DFT results

With HSE06, we obtain for a complex of an Al monovacancy and a substitutional N impurity at the O site in α-alumina (charge -3, spin 1/2, about C1 symmetry, nucleus: Al with 1 N at 1.83 Å and 5 O at 1.86 to 1.99 Å, 1.83 Å from the atom with the most spin) (remark: the isotropic part lacks core polarization) a smallest-magnitude principal value of the ²⁷Al hyperfine tensor of -30.5 MHz, a principal ²⁷Al hyperfine coupling of second-largest magnitude of -35.4 MHz and an aluminum-27 A-tensor principal value with the largest magnitude of -35.7 MHz.

Calculations on a native N interstitial in aluminum nitride (charge 0, spin 1/2, about Cs symmetry, nucleus: Al with 4 N at 1.83 to 1.88 Å, 1.83 Å from the atom with the most spin) with HSE06 (remark: the isotropic part lacks core polarization) yield a smallest-magnitude principal value of the ²⁷Al hyperfine tensor of -22.7 MHz, a principal ²⁷Al hyperfine coupling of second-largest magnitude of -24.4 MHz and an aluminum-27 A-tensor principal value with the largest magnitude of -24.5 MHz.